the Σ59 (7-13)[11-2] symmetric tilt grain boundary in fcc Ag
functional: r2SCAN
shortest Ag-Ag distance: 2.63 Å